DFT results

We ran PBEsol ΔSCF on r²SCAN+rVV10 geometries on a surface Hf atom (bonded to 6 O; 3.3 Å below the surface's top heavy atom; one of 4 alike) of a-HfO2 (6.7 OH/nm²) (remark: its lab check passed, but had no case like this; one small patch, and a learned potential made the glass; its calibration, in a metal, may not carry over; less sure for a transition metal in a compound) and found that its core-level Hf 4f7/2 binding energy (from the vacuum level, calibrated to one measured line) is 20.45 eV.